At the vdW-DF3-opt2 level, Ge4RuP4 [P1] shows a mean atomic volume of 18 Å³ per atom. According to Stillinger-Weber (force field), Cd3Zn2S4Se [R3m] has a mean atomic volume of 23 Å³ per atom.